Computed values

DFT (r2SCAN) run on silver metaborate in I-42d, tetragonal, (110) slab, t_film = 4.9 Å finished: average nearest-neighbor distance = 1.627 Å, slab thickness d between the centres of the outermost atoms = 4.293 Å, separation of the closest pair of atoms = 1.349 Å
DFT-PBEsol run on MgSnP, (100) film, about 9 Å thick (on the ordered crystal's own axes), with Ca for the outermost Mg finished: average nearest-neighbor distance = 2.537 Å, vertical distance between the top and bottom atoms = 7.336 Å, nearest-neighbor distance between a substituted site and the rest of the film = 2.695 Å
hybrid DFT (HSE06) run on SrCuInSe3 in P21/m, (010) surface, 10.1 Å film finished: average nearest-neighbor distance = 2.581 Å, slab thickness d between the centres of the outermost atoms = 10.57 Å, separation of the closest pair of atoms = 2.368 Å
hybrid DFT (HSE06) run on Mg2ZnTe3 in Cc, monoclinic, (010) slab, t_film = 13.4 Å finished: average nearest-neighbor distance = 2.679 Å, slab thickness d between the centres of the outermost atoms = 11.72 Å, separation of the closest pair of atoms = 2.593 Å